Formula  Symmetry  Case  Method  Calculated bandgap [eV]  experiment
Pb8AgCuAu2Ni4  C2/m  under an applied pressure of 3 GPa  optB88-vdW  0.00  -
VCsCl6  R-3m  -  HISS  2.38  -
ScRhGe  P-62m  +1.6% uniaxial strain along [11-20], other dimensions held  HISS  0.00  -
ordered Cs0.4Na0.2Li0.4Br  P1  Cm ordering  CAM-B3LYP  8.36  -
C2ClNO  P-1  at 1.5 GPa  N12-SX  4.86  -
Pb3SeTe2  P-3m1  -  SOGGA  0.40  -
ZnInCsSe2  Cmme  -  HSE06  0.52  -
Zr3Ti3Ga2  P-6m2  on the lattice of Zr3Ti3Sn2  r²SCAN-L  0.00  -
CuLaCaSSe2  Cmcm  -  PBEsol  1.07  -
Al2Ti  Cmcm  -  PBEsol  0.00  -
MoSe2  P21/m  under biaxial strain of -1.2% in the (001) plane  HSE06+D3(BJ)  0.00  unstrained MoSe2 (P63/mmc): band gap 1.06 eV (single crystal, indirect, photocurrent spectroscopy)
NaC  Immm  -  HSE06  4.74  -